Calculated properties

| crystal | space group | functional | remark | E_mix (ref. In3Au2Sb5 and In3Au2P5, both C2/m) [meV per atom] |
|---|---|---|---|---|
| Au2 In3 P3 Sb2 | No. 8 | GGA-PBEsol | doubtful: the cell and its end members may not have kept one structure | 13.24 |